First-principles data

RbPS3 in Immm, orthorhombic, (110) surface, 16.1 Å film
functional: r2SCAN+D3(BJ)
ionization potential: 5.33 eV

In2ZrF6 in C2/m, (010) surface, 15.5 Å film
functional: HSE
ionization potential: 7.08 eV